Calculated properties

According to mBEEF, a (110) slab of intermetallic Sc4FeGa in C2/c (12.5 Å film) has a density of states within about 0.2 eV of the Fermi level of 1.026 states/eV per atom.
According to HSE06 hybrid DFT, the (100) surface of LaIrSbO in P4/nmm (8.4 Å film) has a density of states within about 0.2 eV of the Fermi level of 0.175 states/eV per atom.
According to DFT (PBEsol), a thin film exposing the (0001) face of intermetallic Ru2Co5 (about 14 Å thick ({111} on the underlying cubic axes)) has a density of states within about 0.2 eV of the Fermi level of 1.447 states/eV per atom, a spin polarisation near the Fermi level of -35.34 % and a largest spin moment on one atom of 1.725 μB.
At the HSE06 hybrid DFT level, a (010) slab of lanthanum gallium oxide (La3GaO) in C2/m (8.7 Å film) shows a density of states within about 0.2 eV of the Fermi level of 0.646 states/eV per atom.
According to HSE06 hybrid DFT, a (110) slab of intermetallic RhInBi in F-43m (16.0 Å film) has a density of states within about 0.2 eV of the Fermi level of 0.383 states/eV per atom.
At the LDA (VWN) level, intermetallic Pt2Pd2Sn in C2/m shows a density of states within about 0.2 eV of the Fermi level of 0.623 states/eV per atom.
According to r2SCAN meta-GGA, a (100) slab of sodium palladium thallium fluoride (NaPdTl2F6) in I4/mmm (8.9 Å film) has a density of states within about 0.2 eV of the Fermi level of 0.518 states/eV per atom.
According to r2SCAN meta-GGA, the (100) surface of BaPdAlSi2 in I-4m2 (8.6 Å film) has a density of states within about 0.2 eV of the Fermi level of 0.375 states/eV per atom.
At the r²SCAN+rVV10 level, hafnium zirconium titanium nitride (Hf2ZrTiN4) in R-3m shows a density of states within about 0.2 eV of the Fermi level of 0.329 states/eV per atom.
According to r2SCAN meta-GGA, SmB2C2 in P4/mbm has a density of states within about 0.2 eV of the Fermi level of 0.662 states/eV per atom, a spin polarisation near the Fermi level of 88.34 % and a largest spin moment on one atom of 5.265 μB.
According to HSE06 hybrid DFT, a (101) slab of lanthanum nickel silicide (LaNi4Si2) in I4/mcm (10.3 Å film) has a density of states within about 0.2 eV of the Fermi level of 0.450 states/eV per atom.
At the DFT (PBEsol) level, Mn2B in I4/mcm shows a density of states within about 0.2 eV of the Fermi level of 0.790 states/eV per atom.